{"compound": "Ba2InGaO5", "space_group": "Cm", "system": "+1% biaxial strain in the (001) plane", "method": "DFT-LDA", "conduction-band effective mass [mₑ]": 0.30}